DFT results

amorphous In-Ga-Zn oxide (In:Ga:Zn = 1:3:6), O vacancy holding one H (charge 0; as H on metal; the missing O was bonded to 1 Ga and 3 Zn; nearest metals Ga at 1.8 Å, Zn at 1.9 Å, Zn at 2.2 Å, Zn at 2.7 Å and Zn at 3.3 Å); r²SCAN (remark: not checked against measurements; a learned potential made the glass; this form is never the stable one in HSE06); In, Ga and H hyperfine-induced ESR width (SD of the full spectrum about its centre) 99.2 mT; root-mean-square width of the entire electron spin resonance spectrum arising from indium, gallium and hydrogen hyperfine interactions (neglecting the nucleus that broadens it most) 5.0 mT; spin participation number divided by the number of atoms in the cell (N ≈ 150) 0.037
gallium zinc oxide (amorphous, 5 Ga per 1 Zn), O vacancy (charge +1; the missing O was bonded to 2 Ga and 2 Zn; nearest metals Ga at 1.8 Å, Zn at 2.0 Å, Zn at 2.2 Å, Ga at 2.3 Å and Ga at 3.2 Å); LAK on r2SCAN geometries (remark: not checked against measurements; a learned potential made the glass; this form is never the stable one in HSE06); In, Ga and H hyperfine-induced ESR width (SD of the full spectrum about its centre) 105.2 mT; root-mean-square width of the entire electron spin resonance spectrum arising from indium, gallium and hydrogen hyperfine interactions (neglecting the nucleus that broadens it most) 5.5 mT; spin participation number divided by the number of atoms in the cell (N ≈ 170) 0.036
amorphous InGaZnO4 (cooled at 3 K/ps), O vacancy (charge +1; the missing O was bonded to 3 In; nearest metals In at 2.1 Å, In at 2.2 Å, In at 2.3 Å, Zn at 2.9 Å and Ga at 3.4 Å); r²SCAN (remark: not checked against measurements; a learned potential made the glass; this form is never the stable one in HSE06); In, Ga and H hyperfine-induced ESR width (SD of the full spectrum about its centre) 278.7 mT; root-mean-square width of the entire electron spin resonance spectrum arising from indium, gallium and hydrogen hyperfine interactions (neglecting the nucleus that broadens it most) 78.4 mT; spin participation number divided by the number of atoms in the cell (N ≈ 170) 0.069
amorphous In-Ga oxide (In:Ga = 2:1), O vacancy (charge +1); LAK on r2SCAN geometries (remark: not checked against measurements; a learned potential made the glass; such forms are almost never the stable ones; most sites may ionize in a larger cell; some sites aren't minima in HSE06); average overall EPR linewidth (standard deviation) from In, Ga and H hyperfine interactions for 15 sites 202.1 mT; rms width of the whole ESR spectrum from In, Ga and H hyperfine splittings (smallest of 15 sites) 66.5 mT; highest root-mean-square width of the overall ESR hyperfine envelope from In, Ga and H nuclei among 15 sites 437.5 mT; 1σ spread among 15 sites in the standard deviation of the whole electron spin resonance pattern due to indium, gallium and hydrogen hyperfine splittings 113.1 mT
In-Ga-Zn oxide (amorphous, 3:1:2 metal atomic ratio), O vacancy (charge +1; the missing O was bonded to 3 In; nearest metals In at 2.1 Å, In at 2.3 Å, In at 3.0 Å, Zn at 3.4 Å and Zn at 3.4 Å); r²SCAN (remark: not checked against measurements; a learned potential made the glass; it may ionize in a larger cell; this form is never the stable one in HSE06); In, Ga and H hyperfine-induced ESR width (SD of the full spectrum about its centre) 441.9 mT; root-mean-square width of the entire electron spin resonance spectrum arising from indium, gallium and hydrogen hyperfine interactions (neglecting the nucleus that broadens it most) 51.1 mT; spin participation number divided by the number of atoms in the cell (N ≈ 170) 0.039
In-Ga-Zn oxide (amorphous, 3:1:1 metal atomic ratio), O vacancy (charge +1; the missing O was bonded to 2 In and 2 Zn; nearest metals Zn at 1.7 Å, In at 2.1 Å, Zn at 2.3 Å, In at 2.4 Å and In at 3.8 Å); LAK on r2SCAN geometries (remark: not checked against measurements; a learned potential made the glass; it may ionize in a larger cell; this form is never the stable one in HSE06); In, Ga and H hyperfine-induced ESR width (SD of the full spectrum about its centre) 253.1 mT; root-mean-square width of the entire electron spin resonance spectrum arising from indium, gallium and hydrogen hyperfine interactions (neglecting the nucleus that broadens it most) 15.1 mT; spin participation number divided by the number of atoms in the cell (N ≈ 170) 0.053
In-Ga-Zn oxide (amorphous, 1:2:1 metal atomic ratio), O vacancy holding two H (charge +1; as H2; the missing O was bonded to 1 In, 1 Ga and 1 Zn; nearest metals Ga at 2.0 Å, Zn at 2.0 Å, In at 2.9 Å, Ga at 3.1 Å and Ga at 3.2 Å); r²SCAN (remark: not checked against measurements; a learned potential made the glass; this form is never the stable one in HSE06); In, Ga and H hyperfine-induced ESR width (SD of the full spectrum about its centre) 82.4 mT; root-mean-square width of the entire electron spin resonance spectrum arising from indium, gallium and hydrogen hyperfine interactions (neglecting the nucleus that broadens it most) 12.8 mT; spin participation number divided by the number of atoms in the cell (N ≈ 170) 0.032
gallium zinc oxide (amorphous, 1 Ga per 1 Zn), O vacancy (charge +1; the missing O was bonded to 2 Ga and 2 Zn; nearest metals Ga at 1.8 Å, Ga at 1.8 Å, Zn at 2.3 Å, Zn at 2.4 Å and Zn at 3.5 Å); LAK on r2SCAN geometries (remark: not checked against measurements; a learned potential made the glass; this form is never the stable one in HSE06); In, Ga and H hyperfine-induced ESR width (SD of the full spectrum about its centre) 79.4 mT; root-mean-square width of the entire electron spin resonance spectrum arising from indium, gallium and hydrogen hyperfine interactions (neglecting the nucleus that broadens it most) 7.8 mT; spin participation number divided by the number of atoms in the cell (N ≈ 160) 0.043
amorphous In-Ga-Zn oxide (In:Ga:Zn = 1:1:2), O vacancy (charge +1; the missing O was bonded to 1 In, 1 Ga and 2 Zn; nearest metals Zn at 2.2 Å, Ga at 2.3 Å, In at 2.5 Å, Zn at 2.7 Å and Zn at 2.9 Å); LAK on r2SCAN geometries (remark: not checked against measurements; a learned potential made the glass; this form is never the stable one in HSE06); In, Ga and H hyperfine-induced ESR width (SD of the full spectrum about its centre) 66.6 mT; root-mean-square width of the entire electron spin resonance spectrum arising from indium, gallium and hydrogen hyperfine interactions (neglecting the nucleus that broadens it most) 6.9 mT; spin participation number divided by the number of atoms in the cell (N ≈ 160) 0.045
In-Ga-Zn oxide (amorphous, 10:1:1 metal atomic ratio), O vacancy (charge +1; the missing O was bonded to 4 In; nearest metals In at 2.2 Å, In at 2.3 Å, In at 2.4 Å and In at 2.7 Å); LAK on r2SCAN geometries (remark: not checked against measurements; a learned potential made the glass; it may ionize in a larger cell; this form is never the stable one in HSE06); In, Ga and H hyperfine-induced ESR width (SD of the full spectrum about its centre) 235.1 mT; root-mean-square width of the entire electron spin resonance spectrum arising from indium, gallium and hydrogen hyperfine interactions (neglecting the nucleus that broadens it most) 68.8 mT; spin participation number divided by the number of atoms in the cell (N ≈ 180) 0.092
indium gallium oxide (amorphous, 1 In per 5 Ga), O vacancy (charge +1; the missing O was bonded to 4 Ga; nearest metals Ga at 1.9 Å, Ga at 2.2 Å, Ga at 2.3 Å, Ga at 2.4 Å and Ga at 3.5 Å); LAK on r2SCAN geometries (remark: not checked against measurements; a learned potential made the glass; it may ionize in a larger cell; this form is never the stable one in HSE06); In, Ga and H hyperfine-induced ESR width (SD of the full spectrum about its centre) 81.6 mT; root-mean-square width of the entire electron spin resonance spectrum arising from indium, gallium and hydrogen hyperfine interactions (neglecting the nucleus that broadens it most) 20.0 mT; spin participation number divided by the number of atoms in the cell (N ≈ 180) 0.039
amorphous Ga2O3, O vacancy (charge +1; the missing O was bonded to 3 Ga; nearest metals Ga at 1.7 Å, Ga at 2.0 Å, Ga at 2.3 Å, Ga at 3.1 Å and Ga at 3.6 Å); r²SCAN (remark: not checked against measurements; a learned potential made the glass; this form is never the stable one in HSE06); In, Ga and H hyperfine-induced ESR width (SD of the full spectrum about its centre) 78.4 mT; root-mean-square width of the entire electron spin resonance spectrum arising from indium, gallium and hydrogen hyperfine interactions (neglecting the nucleus that broadens it most) 12.2 mT; spin participation number divided by the number of atoms in the cell (N ≈ 180) 0.034
amorphous In-Ga oxide (In:Ga = 1:1), O vacancy (charge +1; the missing O was bonded to 3 Ga; nearest metals Ga at 1.8 Å, Ga at 2.0 Å, Ga at 2.5 Å, In at 3.4 Å and Ga at 3.9 Å); HSE06 on r2SCAN geometries (remark: not checked against measurements; a learned potential made the glass; it may ionize in a larger cell; this form is never the stable one in HSE06); In, Ga and H hyperfine-induced ESR width (SD of the full spectrum about its centre) 131.0 mT; root-mean-square width of the entire electron spin resonance spectrum arising from indium, gallium and hydrogen hyperfine interactions (neglecting the nucleus that broadens it most) 35.1 mT; spin participation number divided by the number of atoms in the cell (N ≈ 180) 0.025
amorphous In-Zn oxide (In:Zn = 1:1), interstitial H (charge 0; as H on metal; nearest metals Zn at 1.7 Å, Zn at 1.9 Å, Zn at 2.5 Å, Zn at 3.1 Å and Zn at 3.1 Å); r²SCAN (remark: not checked against measurements; a learned potential made the glass; the structure isn't a minimum in HSE06; this form is never the stable one in HSE06); In, Ga and H hyperfine-induced ESR width (SD of the full spectrum about its centre) 15.2 mT; root-mean-square width of the entire electron spin resonance spectrum arising from indium, gallium and hydrogen hyperfine interactions (neglecting the nucleus that broadens it most) 5.4 mT; spin participation number divided by the number of atoms in the cell (N ≈ 160) 0.049